Simulation summary

1. tetragonal FePt8 (space group I4/mmm, tetragonal): DFT (r2SCAN) maximum on-site magnetic moment 3.58 Bohr magnetons, magnetization 0.51 T, spin polarization ratio at the Fermi energy (absolute value) 4 %, energy change from FM to the most stable non-FM ordering 46 meV per magnetic atom